[DFT-r2SCAN] monoclinic TaSbO₅ in P2₁/c, monoclinic, (21-1) facet: surface energy = 1.4 J m-2
[DFT-r2SCAN] cubic Cu₂AlO₄ in Fd-3m, cubic, (100) facet: surface energy = 0.8 J m-2
[r²SCAN+rVV10] In2Sn2Te3 in R-3m: density ρ = 6.45 g/cm^3, formation energy with respect to competing phases = 53 meV/atom, cohesive energy = 3.10 eV/atom, density of states at the Fermi energy = 0.10 per eV per atom
[DFT-r2SCAN] orthorhombic Sr₂Zn₃In₅ in Ibam, orthorhombic, (101) facet: surface energy = 0.7 J m-2
[DFT-r2SCAN] trigonal BiTe₂ in P-3m1, trigonal: calculated bandgap energy = 0.0 eV
[DFT-r2SCAN] TaW2Pd in P42/mmc: bulk modulus = 264 GPa
[DFT-r2SCAN] monoclinic LiMg₂InF₈ in P2/c, monoclinic: density ρ = 4.01 g/cm^3, formation energy with respect to competing phases = 22 meV/atom, cohesive energy = 4.57 eV/atom
[r²SCAN+rVV10] PSeBr in P21/c: magnetic moment per atom = 0.0 μ_B/atom
[r²SCAN+D4] orthorhombic LaHgSb in Cmcm, orthorhombic (remark: with spin-orbit coupling): formation energy with respect to competing phases = 52 meV/atom
[r²SCAN+rVV10] orthorhombic ErZrNi in Pnma, orthorhombic, (010) facet, spin polarisation off: electron work function = 3.6 eV
[r²SCAN+rVV10] orthorhombic Sr₂PN₃ in Cmce, orthorhombic: E_f = -1.3 eV/atom
[r²SCAN+rVV10] RbNa2Th6Mg8P8N6H in I4/mmm: bulk modulus = 66 GPa
[DFT-r2SCAN] cubic ordered Ge₀.₁₂₅Si₀.₈₇₅ in P-43m, cubic: E_f = 0.0 eV/atom
[r²SCAN+rVV10] orthorhombic NaGaSe₂ in Fdd2, orthorhombic: mean atomic volume = 25 Å^3/atom
[DFT-PBEsol] cubic BaPtSi in P2₁3, cubic, (100) facet: surface energy = 1.1 J m-2
[DFT-r2SCAN] tetragonal ThTiO₄ in I4₁/a, tetragonal, (103) facet: surface energy = 1.2 J m-2